Calculated properties

Formula, Symmetry, Case, Theory, Remark, Substitution energy [eV]
Al5CoSc, "P4/mmm, #123", "Au_Co defect, 1 in 4", DFT-LDA, doubtful: it includes the strain energy of another functional's geometry, 0.89
aluminium diboride, "P6/mmm, #191", "Rh_Al defect, 1 in 18", SevenNet-0 (machine-learned potential), -, -0.25
Ag2VAsO6, P-1, "Ti substituting for As, 1 in 4", GAM, doubtful: it includes the strain energy of another functional's geometry, -2.43
perovskite O3TiY, "Pnma, #62", "Sc_Y defect, 1 in 8", HSE, doubtful: it includes the strain energy of another functional's geometry, 0.63
N3Ta2V, "P-6m2, #187", "F_N defect (next to 6 Ta), 1 in 12", optPBE-vdW, doubtful: it includes the strain energy of another functional's geometry, 2.50
Cu3S4Sb, "Pmn21, #31", "As_Sb defect, 1 in 4", HSE, doubtful: it includes the strain energy of another functional's geometry, 0.19
stannite CZGS, "I-42m, #121", "In_Zn defect, 1 in 5", GGA-PBEsol, -, 1.28
Al4CuIr3La2, "C222, #21", "Ga_Al defect (site 2 of 3), 1 in 12", PET-OMAD-S (machine-learned potential), -, 0.24
N3YZr2, "I4/mmm, #139", "C_N defect (next to 1 Y and 5 Zr), 1 in 15", GAM, -, 1.30
distrontium copper trioxide, "Immm, #71", "Ir_Sr defect, 1 in 10", GGA-PBEsol, "doubtful: the cells may differ in a second way, such as a distortion that only some of them made, so their differences needn't come from the stated change", 7.93
YScN2, R3m, "As substituting for N (site 8 of 8), 1 in 24", SG4, -, 3.27
ordered In0.75Al0.25As, "Pm, #6", "Ge_Al defect (site 1 of 2), 1 in 4", TM, doubtful: it includes the strain energy of another functional's geometry, 1.18
AlIn2N3, "P3m1, #156", "O_N defect (site 2 of 6), 1 in 18", LAK, doubtful: it includes the strain energy of another functional's geometry, -2.20
GaN8Sc6Y, "Pmm2, #25", "As_N defect (site 4 of 8), 1 in 16", GGA-PBEsol, -, 4.60
GdInO3, P63cm, "Mn substituting for In, 1 in 6", r²SCAN, -, -0.71
Al3Cu, "R-3m, #166", "Hg_Al defect (site 1 of 4), 1 in 24", PET-OMAD-S (machine-learned potential), -, 0.57
IrNi3, "P4/mmm, #123", "Pt_Ir defect, 1 in 8", SevenNet-l3i5 (machine-learned potential), -, -0.19
tetragonal strontium molybdate(VI), -, "Sc_Mo defect, 1 in 4", r²SCAN, -, 4.62
CuAu-ordered copper indium disulfide, -, "Ti_In defect, 1 in 8", r2SCAN+D3(BJ), -, -1.32
CaAg6Ga4, P-6m2, "Cd substituting for Ga (9-fold site), 1 in 12", HSE, -, 0.27
Mn3Ni8Sc, "P3m1, #156", "Mo_Mn defect (next to 3 Mn, 12 Ni and 1 Sc), 1 in 9", GGA-PBEsol, doubtful, 0.22
Mg5GaSn, P4/mmm, "Zn substituting for Ga, 1 in 8", GGA-PBEsol, -, 0.29
D019 SnTi3, -, "Cd_Sn defect, 1 in 6", r²SCAN, -, 1.31
ordered Ge0.375Si0.625, "I-42m, #121", "As_Ge defect (site 1 of 2), 1 in 24", HSE, doubtful: it includes the strain energy of another functional's geometry, 0.55